First-principles data

Within HISS, interstitial H near the interface of Al2O3 on As-terminated In0.5Ga0.5As(001) (depth 1.2 Å in In0.5Ga0.5As from interface 2, bottom In0.5Ga0.5As(001) face (As-terminated) in contact with Al2O3, As coordination 1 at charge +1 and 1 at charge -1) (remark: one site in one model; one charge is only metastable; the same calculation in HSE06 missed its lab check) is found to have a thermodynamic charge transition level ε(+1/0) referenced to the In0.5Ga0.5As valence band maximum of 1.16 eV.